Simulation summary

- tetragonal ordered BaCl0.4Br1.6 (space group P4/n): r²SCAN+rVV10 atomic volume 34.3 Å^3/atom